DFT results

Q: What does r²SCAN with HSE06 band edges give for P incorporated on the N sublattice in Al7BN8 (Cm) (an ordered alloy, on the 2a site with 1 B + 3 Al neighbours at a mean 1.83 Å) (remark: an unsure finite-size correction; the host's gap may be too narrow)?
A: The (6+/4+) CTL above the VBM is 0.94 eV, the (6+/4+) CTL below the CBM is 4.14 eV, the (4+/2+) CTL above the VBM is 1.11 eV and the (4+/2+) CTL below the CBM is 3.97 eV.

Q: What does ωB97M-V/SMD//B3LYP-D4 give for the aqueous Si(SiH3)3–F + H2O reaction (Si–F cleavage, cluster model of Si following a halogen etch) (1 further explicit water, in pure water, direct path with no adduct) (remark: this method missed its lab check)?
A: The E_el(reactant complex) − E_el(separated reactants) is -27.4 kJ mol⁻¹, the electronic energy of the transition state relative to the separated reactants, Si-O forms, Si-F breaks and 2 H transfers is 53.4 kJ mol⁻¹ and the electronic energy ΔE of the product complex referenced to the free reactants is -2.2 kJ mol⁻¹.

Task: estimate the r²SCAN result for interstitial Ag in a-SiCN:H with 39 at.% H (charge +2, Fermi level at mid-gap, mean over cells' lowest sites) (remark: not checked against measurements; the glass is a bond-switching model; charge or spin leaves the guest in some cells).
Answer: E_sol vs. bulk Ag 4.72 eV and formation energy with μ_Ag set to the energy of an isolated Ag atom 1.85 eV

Task: estimate the PBEsol + Landauer transport result for H at the Σ7 (321)[-111] symmetric tilt grain boundary in bcc W (interstitial, 5.32 solute atoms per nm²) (remark: the same calculation in r2SCAN missed its lab check on pure metals' clean boundaries; may not be converged).
Answer: ΔRA relative to the clean boundary -0.010 fΩ m², ASR (area-specific resistance) 1.09 fΩ m², electron reflection coefficient R (mean) 50.0 % and specific Landauer conductance (per unit area) 0.4572 ×10¹⁵ S/m²